DFT results

## cobalt at the Σ13 (320)[001] symmetric tilt boundary of face-centered cubic Cu, replacing Cu at the most open boundary site, coverage of one solute atom per 0.69 nm²
DFT-r2SCAN results
remark: this method missed its lab check
impurity segregation energy with respect to the substitutional position in bulk Cu (negative = attractive): -0.01 eV